NiNa<sub>2</sub>H<sub>4</sub> (I4/mmm, tetragonal) / DFT (LDA) / density of electronic states g(E) within roughly 0.2 eV on either side of the Fermi level 0.143 states/eV per atom
Sn6Si3C (I-4m2), at 2 GPa / DFT (PBEsol) (remark: doubtful) / density of electronic states g(E) within roughly 0.2 eV on either side of the Fermi level 0.186 states/eV per atom